Calculated properties

[r2SCAN] (010)-oriented PtNi₃Si₄ surface (space group P2₁/m), 6.8 Å thick layer: work function = 4.8 eV
[v2-sregTM] (001)-oriented CrPdAs surface (space group Pnma), 15.1 Å thick layer: work function = 4.5 eV
[r²SCAN+rVV10] (001)-oriented NiAuSn₂ surface (space group Pmmn), 9.0 Å thick layer: work function = 4.7 eV
[LDA] (101̄0)-oriented LaY₂In₆ surface (space group P6/mmm), 7.4 Å thick layer: work function = 4.4 eV